{"formula": "As₄Ho₂MgTh", "sg": "P4/mmm", "xc": "PBEsol, at 300 K with vibrations", "mean atomic volume at T = 300 K from the PBEsol functional with lattice vibrations [A^3/atom]": 24.35}
{"formula": "YTe7", "sg": "Pm-3m", "xc": "r²SCAN", "frequency of the softest optical mode at the Brillouin-zone center [cm^-1]": 29, "ω_max(Γ) without LO-TO splitting [cm^-1]": 146}